Computed values

Compound, Space group, Theory, Wavenumber of the lowest-lying optical phonon at the Brillouin zone centre (negative if imaginary) [cm⁻¹]
In1 N4 Sc1 Y2, "R3m, rhombohedral", SevenNet-l3i5 (machine-learned potential), 90.44